Calculated properties

| compound | space group | method | remark | enthalpy of formation [eV per atom] |
|---|---|---|---|---|
| TaNbN2 | Pmm2 | PET-MAD-S 1.6 (machine-learned potential) | - | -1.37 |
| MoSiC2 | P3m1 | PW91 | doubtful: it includes the strain energy of another functional's geometry | 0.24 |
| SiSn | Amm2 | SevenNet-l3i5 (machine-learned potential) | - | 0.15 |
| AlGa3Te2Se2 | P3m1 | PBE+D3(BJ) | - | -0.43 |